compound  symmetry  case  functional  remark  result
gas-phase dissociation Ti(NMe2)3(O2CH) → Ti(NMe2)3 + O2CH  -  -  ωB97M-V//ωB97X-D3(BJ)  not checked against measurements  BDE(0 K) 4.93 eV
SnS₂  P3̄m1, no. 164  1T polytype, shearing of (0001) planes in the [1̄100] direction, other stresses allowed to relax  r²SCAN+rVV10  not checked against measurements; the indices depend on the axes' setting, which may be turned 180° about c from the usual one  engineering shear strain at peak shear stress 12.2 %